| formula | space group | theory | volume [Å³/atom] |
|---|---|---|---|
| Ag3SbTe4 | C2/m | DFT (r2SCAN) | 26.9 |
| lanthanum titanium aluminum carbide La5TiAl2C2 | I4/mmm | DFT (PBEsol) | 24.6 |